Calculated properties

crystal	space group	case	method	remark	result
Sc2SSe2	Immm	-	LDA	-	energy of formation -1.85 eV/atom
ReB2	R-3m	-1.6% biaxial strain in the (10-10) plane	GGA-PBEsol	without LO-TO splitting	top optical phonon 912 cm-1
BaAgBr3	C2/m, no. 12	-	r²SCAN	-	mean distance from Br to its nearest neighbour 2.700 Å
TaWNb2P4	Fmm2, no. 42	with the lattice vectors of TaWMo2P4	PBEsol+DMFT	-	computed band gap 0.00 eV